Calculated properties

Compound & System & Method & Remark & Result \\
\hline
reaction Mo(CH3NCH2)* → Mo* + CH3NCH2* on Si-terminated Mo3Si(110) & - & rev-vdW-DF2 & this method puts whole depositions too far uphill & ΔEr (each adsorbed species calculated separately) 0.45 eV \\
hydrogenated amorphous silicon carbon nitride (SiCN:H) with 21 at.% H (model composition Si46N32C26H28) & reaction Si-C + NH3 → Si-NH2 + H-C of one molecule with one Si-C bond, attack on Si bonded to 2 N and 2 C, cleaving one typical 1.9 Å bond to C that carries 2 H and 2 Si, at 107°, 110° and 112° to that bond & rev-vdW-DF2 on r2SCAN+rVV10 geometries & not checked against measurements; the glass is a bond-switching model; other bonds change too; this glass's gap and easiest reactions may be those of defects & relative energy ΔE of the reactant complex (free gas + empty glass = 0) 1.80 eV \\